compound  space group  case  functional  remark  result
nickel tantalum oxide NiTaO4  I41md  -  PET-OMat-S (machine-learned potential)  -  incompressibility 138 GPa
BCrO4  I-4  -  MS1  doubtful  hole eff. mass (directional harmonic avg.) 4.901 m₀
Co3Pt2Al intermetallic  -  slab cut parallel to the (110) plane, about 8 Å thick ({110} on the underlying tetragonal axes), with Mn for the outermost Al  SOGGA  -  WF 5.0 eV
zirconium platinum silicide ZrPtSi2  Cmcm  (001) surface, 9.8 Å film  GGA-PBEsol  -  surface formation energy 1.7 J/m2
LaSc2BiO6  Pmm2  neutral F interstitial, 30-atom cell, from the pure elements  r²SCAN  -  defect formation energy -1.6 eV
ordered GeTe0.25Se0.75  Pm-3m  -  rev-vdW-DF2  -  Debye temperature from elastic constants 318.3 K
barium hafnium arsenide BaHfAs2  R-3m  (11-20) surface, 6.0 Å film  PET-OMat-S (machine-learned potential)  -  surface formation energy 0.8 J/m2
Cu6Zn intermetallic  R-3  (10-11) surface, 8.5 Å film  r²SCAN  -  near-Fermi-level density of states (DOS, window half-width ≈ 0.2 eV) 0.330 states/eV per atom
La2PtPd2 intermetallic  Immm  (001) surface, 12.1 Å film  vdW-DF3-opt2  -  WF 2.7 eV
VCr4Mo2  C2/m  -  GGA-PBEsol  -  unit cell dimension a 7.182 Å; b-axis lattice constant 4.141 Å; unit-cell edge length c 6.405 Å; ρ 8.476 g/cc; average nearest-neighbor distance ⟨dNN⟩ 2.521 Å; mean bond length at the Mo site for 8-fold coordination 2.547 Å
HfS3SeTa  Pm  two-dimensional crystal, 1 layer  rVV10  -  theoretical band gap 0.0 eV
HgCr2O4  I41/amd  neutral H interstitial, 28-atom cell, from the pure elements  r²SCAN  -  defect formation energy 1.4 eV